Computed values

With r2SCAN meta-GGA, we obtain for an O atom (bonded to 1 In, 1 Ga and 1 Zn; 3.65 Å from the defect) at interstitial H (charge -1; as H on metal; nearest metals Ga at 1.7 Å, Zn at 1.7 Å, Zn at 2.8 Å, Ga at 3.1 Å and Zn at 3.2 Å) in amorphous form of InGaZnO4 (remark: such values missed their lab check; a learned potential made the glass; usually not the lowest form at this charge; the sign means little, as η is near 1) a ¹⁷O quadrupole coupling C_Q (eQV_zz/h) of -4.62 MHz and a quadrupolar asymmetry of 0.96.